DFT results

With PBE+D3(BJ), we obtain for an ultrathin sheet of monoclinic Fe1 Nb1 Se4 (No. 8) (thickness of 2 layers) (remark: doubtful) an average nearest-neighbor distance of 2.440 angstrom, an out-of-plane distance between the outermost atoms of 9.677 angstrom and a mean interlayer distance of 6.275 angstrom.